amorphous InGaZnO4 generated with a cooling rate of 3 K/ps, O atom (bonded to 1 In and 3 Zn; 3.90 Å from the defect) at an O vacancy holding one H (charge +1; as H on metal; the missing O was bonded to 3 In and 1 Zn; nearest metals In at 2.1 Å, In at 2.1 Å, In at 2.5 Å, Zn at 2.7 Å and Ga at 3.1 Å) by r2SCAN (remark: not checked against measurements; a learned potential made the glass; without the cell's charged background, about 0.2 eV higher per unit of positive charge; with the core hole its sign may differ) → initial-state O 1s binding-energy shift (relative to its element's mean in the defect-free film) 0.12 eV, initial-state O 1s binding-energy shift (relative to the same atom without the defect) 0.17 eV